Relaxed structures from a DFT study of the reaction SiH3N(CH3)2* → N(CH3)2* + SiH3* on Si-terminated CoSi2(111) precovered with 9.0 Cl per nm²

They can include metastable forms and reference structures, such as a clean host or a free molecule. Learned potentials proposed many of the starting structures, and made any amorphous part.

A slab (Cl10Co36Si72), relaxed in rev-vdW-DF2 with the first 54 atoms held:
118
Lattice="11.3475 0 0 -5.6737 9.8272 0 0 0 30" pbc="T T F"
Si 0 2.184 6
Si 3.783 2.184 6
Si 7.565 2.184 6
Si -1.891 5.46 6
Si 1.891 5.46 6
Si 5.674 5.46 6
Si -3.782 8.735 6
Si 0 8.735 6
Si 3.783 8.735 6
Co 1.891 1.092 6.772
Co 5.674 1.092 6.772
Co 9.456 1.092 6.772
Co 0 4.368 6.772
Co 3.783 4.368 6.772
Co 7.565 4.368 6.772
Co -1.891 7.643 6.772
Co 1.891 7.643 6.772
Co 5.674 7.643 6.772
Si 0 0 7.544
Si 3.783 0 7.544
Si 7.565 0 7.544
Si -1.891 3.276 7.544
Si 1.891 3.276 7.544
Si 5.674 3.276 7.544
Si -3.783 6.552 7.544
Si 0 6.552 7.544
Si 3.783 6.552 7.544
Si 1.891 1.092 9.088
Si 5.674 1.092 9.088
Si 9.456 1.092 9.088
Si 0 4.368 9.088
Si 3.783 4.368 9.088
Si 7.565 4.368 9.088
Si -1.891 7.643 9.088
Si 1.891 7.643 9.088
Si 5.674 7.643 9.088
Co 0 0 9.861
Co 3.783 0 9.861
Co 7.565 0 9.861
Co -1.891 3.276 9.861
Co 1.891 3.276 9.861
Co 5.674 3.276 9.861
Co -3.783 6.552 9.861
Co 0 6.552 9.861
Co 3.783 6.552 9.861
Si 0 2.184 10.633
Si 3.783 2.184 10.633
Si 7.565 2.184 10.633
Si -1.891 5.46 10.633
Si 1.891 5.46 10.633
Si 5.674 5.46 10.633
Si -3.782 8.735 10.633
Si 0 8.735 10.633
Si 3.783 8.735 10.633
Si 0.022 0.008 12.193
Si 1.896 3.247 12.182
Si 5.685 3.24 12.17
Si -1.868 3.253 12.181
Si 0.025 6.541 12.172
Si 3.782 6.54 12.165
Si -3.751 6.561 12.164
Si -1.856 9.822 12.182
Si 1.91 9.811 12.18
Co -1.862 5.457 12.927
Co 5.691 5.456 12.926
Co 0.028 8.724 12.938
Co 0.01 2.181 13.015
Co 3.786 2.156 12.993
Co 7.575 2.151 12.966
Co 1.884 5.44 12.959
Co 3.789 8.724 12.951
Co -3.744 8.756 12.962
Si 3.789 4.366 13.597
Si 7.586 4.362 13.597
Si 5.697 7.649 13.597
Si 5.67 1.071 13.746
Si 9.47 1.069 13.736
Si -1.869 7.638 13.702
Si 1.909 7.62 13.719
Si 1.887 1.097 13.781
Si 0.001 4.363 13.753
Si -1.91 5.503 15.21
Si 3.791 8.639 15.246
Si 0.039 8.679 15.209
Si 7.545 2.144 15.253
Si 0.006 2.246 15.327
Si 3.789 2.164 15.319
Si 1.861 5.433 15.278
Si 5.704 5.442 15.251
Si -3.682 8.704 15.262
Co 7.57 4.335 15.84
Co 3.791 4.369 15.818
Co 5.754 7.634 15.845
Co 1.894 7.593 16.05
Co 9.458 1.011 16.061
Co 1.859 1.116 16.12
Co 5.641 1.078 16.075
Co -0.074 4.429 16.082
Co -1.78 7.606 16.069
Si 5.682 9.735 16.506
Si 1.897 9.774 16.517
Si 9.368 3.283 16.564
Si -1.88 9.751 16.618
Si 5.662 3.345 16.695
Si 1.902 3.36 16.718
Si -3.754 6.508 16.683
Si 3.891 6.522 16.653
Si -0.921 7.115 18.054
Cl 1.246 7.243 18.224
Cl 6.492 0.545 18.278
Cl 9.535 1.979 18.318
Cl 2.725 0.487 18.38
Cl -0.775 4.981 18.438
Cl 4.155 6.709 18.723
Cl 5.572 3.526 18.772
Cl 2.103 3.631 18.781
Cl 7.389 6.414 18.765
Cl -1.277 7.843 19.973
